Calculated properties

With RPBE on rescaled rev-vdW-DF2 geometries, we obtain for subsurface interstitial N in stepped Mo(321) (weakest-bound of 6 N_ads per cell (10.8 nm⁻²) taken to its lowest-energy N_sub site ≤ 2.15 Å deep, the rest remaining N_ads) (remark: the same calculation in rev-vdW-DF2 missed its lab check on pure metals; metastable, as a structure with another adatom moved lies lower) an energy referenced to nitrogen adsorbed on the surface of 0.75 eV.

With BEEF-vdW on rescaled rev-vdW-DF2 geometries, we obtain for subsurface interstitial N under the Al-terminated NiAl(100) surface (1.5 N atoms/nm², most stable site up to 2.15 Å deep) (remark: the same calculation in rev-vdW-DF2 missed its lab check on pure metals) an energy referenced to nitrogen adsorbed on the surface of 2.13 eV.